Simulation summary

* Ba2CaRuO6 [I4/m], neutral Ba vacancy, 30-atom cell: DFT (PBEsol) (remark: not the ground state) mean outward shift of the defect site's first shell of neighbours 0.066 Å, largest shift of a host atom 0.216 Å
* Pb5SSe2Te2 [C2/m, no. 12], neutral vacant tellurium site (VTe), 30-atom host supercell: DFT (r2SCAN) mean outward shift of the defect site's first shell of neighbours -0.152 Å, largest shift of a host atom 0.385 Å
* Sc2AgAl2 [P4/mbm, no. 127], neutral vacant silver site (VAg), 30-atom host supercell: DFT (r2SCAN) mean outward shift of the defect site's first shell of neighbours -0.202 Å, largest shift of a host atom 0.207 Å
* Y2ZrZn3 [P-3m1, no. 164], neutral antisite zirconium on the yttrium sublattice (ZrY), 36-atom host supercell: DFT (r2SCAN) (remark: doubtful: the result may have an error that comes from the set-up or the analysis) mean outward shift of the defect site's first shell of neighbours -0.055 Å
* Ga5NAs4 [Imm2, no. 44], neutral vacant arsenic site (VAs) (site 1 of 2), 30-atom host supercell: DFT (r2SCAN) mean outward shift of the defect site's first shell of neighbours -0.382 Å, largest shift of a host atom 0.974 Å
* Mn2FeSi [I4/mmm, no. 139], neutral vacant manganese site (VMn) (next to 4 Fe and 4 Mn), 32-atom host supercell: DFT (r2SCAN) (remark: doubtful: the cell may not be fully relaxed) mean outward shift of the defect site's first shell of neighbours -0.115 Å, largest shift of a host atom 0.120 Å
* KLaSiSe4 [P21, no. 4], neutral vacant selenium site (VSe) (site 2 of 4), 28-atom host supercell: hybrid DFT (HSE06) mean outward shift of the defect site's first shell of neighbours -0.363 Å, largest shift of a host atom 0.445 Å
* In2Ga2AlN5 [I-4m2, no. 119], neutral antisite gallium on the indium sublattice (GaIn), 50-atom host supercell: DFT (r2SCAN) mean outward shift of the defect site's first shell of neighbours -0.160 Å, largest shift of a host atom 0.163 Å
* Ta6CN2 [P-3m1], neutral C-on-N antisite, 36-atom cell: DFT (r2SCAN) mean outward shift of the defect site's first shell of neighbours -0.003 Å, largest shift of a host atom 0.011 Å
* Ti4Rh5Cu [P4/mmm, no. 123], neutral vacant rhodium site (VRh) (site 1 of 3), 40-atom host supercell: DFT (r2SCAN) mean outward shift of the defect site's first shell of neighbours -0.037 Å, largest shift of a host atom 0.063 Å
* MgZrGa6 [P4/mmm, no. 123], neutral antisite magnesium on the gallium sublattice (MgGa) (site 1 of 2), 32-atom host supercell: DFT (r2SCAN) mean outward shift of the defect site's first shell of neighbours 0.017 Å, largest shift of a host atom 0.115 Å
* Cd2SnO4 [Pbam], neutral O vacancy (5-fold site), 28-atom cell: DFT (r2SCAN) mean outward shift of the defect site's first shell of neighbours -0.046 Å, largest shift of a host atom 0.113 Å
* MgRu6As4 [P-6m2, no. 187], neutral antisite magnesium on the ruthenium sublattice (MgRu) (4-fold site), 33-atom host supercell: DFT (r2SCAN) mean outward shift of the defect site's first shell of neighbours 0.111 Å, largest shift of a host atom 0.186 Å
* V7Ru [Im-3m], neutral Ru vacancy, 32-atom cell: DFT (r2SCAN) mean outward shift of the defect site's first shell of neighbours -0.139 Å, largest shift of a host atom 0.139 Å
* Ni6InSb [P-6m2, no. 187], neutral vacant nickel site (VNi) (site 1 of 2), 24-atom host supercell: DFT (r2SCAN) mean outward shift of the defect site's first shell of neighbours -0.012 Å, largest shift of a host atom 0.092 Å
* Mo2RuAl5 [P4/mmm, no. 123], neutral antisite aluminum on the molybdenum sublattice (AlMo) (next to 12 Al), 32-atom host supercell: DFT (r2SCAN) mean outward shift of the defect site's first shell of neighbours 0.019 Å, largest shift of a host atom 0.087 Å
* Y4Cu2ZnGa [R-3m, no. 166], neutral antisite zinc on the yttrium sublattice (ZnY) (next to 4 Cu, 3 Ga and 1 Zn), 32-atom host supercell: DFT (r2SCAN) mean outward shift of the defect site's first shell of neighbours -0.071 Å, largest shift of a host atom 0.292 Å
* Ir4Pt5 [I4/mmm, no. 139], neutral vacant platinum site (VPt) (next to 4 Ir and 8 Pt), 27-atom host supercell: DFT (r2SCAN) mean outward shift of the defect site's first shell of neighbours -0.057 Å, largest shift of a host atom 0.089 Å
* Sr2Zn2Sb2O [P63/mmc, no. 194], neutral antisite strontium on the zinc sublattice (SrZn), 42-atom host supercell: DFT (r2SCAN) (remark: doubtful: the result may have an error that comes from the set-up or the analysis) mean outward shift of the defect site's first shell of neighbours 0.209 Å
* AlB2-type HfB2 [P6/mmm], neutral B vacancy, 24-atom cell: DFT (r2SCAN) mean outward shift of the defect site's first shell of neighbours 0.039 Å, largest shift of a host atom 0.039 Å
* Mg3ScPt12 [P4/mmm, no. 123], neutral antisite scandium on the magnesium sublattice (ScMg) (site 1 of 2), 32-atom host supercell: DFT (r2SCAN) mean outward shift of the defect site's first shell of neighbours 0.012 Å, largest shift of a host atom 0.036 Å
* Fe2B2O5 (iron(II) pyroborate) [P-1, no. 2], neutral vacant oxygen site (VO) (site 2 of 5), 36-atom host supercell: DFT (PBEsol) mean outward shift of the defect site's first shell of neighbours -0.162 Å, largest shift of a host atom 0.739 Å
* PbCdZn6Se8 [P-42m, no. 111], neutral vacant zinc site (VZn) (site 2 of 3), 32-atom host supercell: DFT (r2SCAN) mean outward shift of the defect site's first shell of neighbours -0.059 Å, largest shift of a host atom 0.253 Å
* Fe6PdNi5 [Cmmm, no. 65], neutral vacant iron site (VFe) (next to 4 Fe, 6 Ni and 2 Pd), 36-atom host supercell: DFT (r2SCAN) mean outward shift of the defect site's first shell of neighbours -0.044 Å, largest shift of a host atom 0.118 Å